Calculated properties

Crystal & Symmetry & System & Theory & Result \\
\hline
tetragonal SrSi$_2$ (101) surface & - & Sr termination above Si & r2SCAN & outward displacement of the outermost Sr atoms relative to the slab centre -0.17 Å \\
C2H8Cl2CuN4 & C2/c & (001) surface, ending in H (out of H3N) over half a plane of H, half a plane of C2H4, half a plane of H, CN, Cl, H2N (out of H3N) and HN & r2SCAN+rVV10 & outward displacement of the outermost H atoms relative to the slab centre -0.08 Å \\
Ag$_2$HgSnS$_4$ (110) surface & I-42m & half a layer of Ag termination above S & r2SCAN+rVV10 & outward displacement of the outermost Ag atoms relative to the slab centre -0.85 Å \\
Y4GeO8 & Pnma & (010) surface, ending in O over O, Y and Y2GeO4 & r2SCAN & outward displacement of the outermost O atoms relative to the slab centre -0.95 Å \\
LaSbS (101) surface & P4/nmm & S termination above Sb & r2SCAN+rVV10 & outward displacement of the outermost S atoms relative to the slab centre -0.24 Å \\
arsenopyrite FeAsS (100) surface & - & S termination above Fe & r2SCAN & outward displacement of the outermost S atoms relative to the slab centre -0.12 Å \\
Pb$_6$Se$_5$ (131) surface & C2/m & Pb termination above Pb$_4$Se$_5$ & r2SCAN+rVV10 & outward displacement of the outermost Pb atoms relative to the slab centre -0.18 Å \\
TaMoN (100) surface & P4/nmm & TaMoN termination above TaMoN & r2SCAN & outward displacement of the outermost Ta atoms relative to the slab centre -0.19 Å; outward displacement of the outermost Mo atoms relative to the slab centre -0.05 Å; outward displacement of the outermost N atoms relative to the slab centre -0.03 Å \\
Y$_3$VO$_5$(OH)$_3$ (12-1) surface & P2$_1$/m & H (out of O$_3$H$_2$) termination above OH, O$_3$H (out of O$_3$H$_2$) and VO & r2SCAN+U & outward displacement of the outermost H atoms relative to the slab centre 0.03 Å \\
Zr$_6$CoAl$_2$ (10-10) surface & P-62m & Zr termination above Al & r2SCAN & outward displacement of the outermost Zr atoms relative to the slab centre -0.10 Å \\
Sb$_2$TeSe$_2$ (01-18) surface & R-3m & Se termination above Sb & r2SCAN+rVV10 & outward displacement of the outermost Se atoms relative to the slab centre -0.10 Å \\
wurtzite BeO & P63mc & (21-30) surface, ending in BeO over BeO & r2SCAN & outward displacement of the outermost Be atoms relative to the slab centre -0.23 Å; outward displacement of the outermost O atoms relative to the slab centre -0.03 Å \\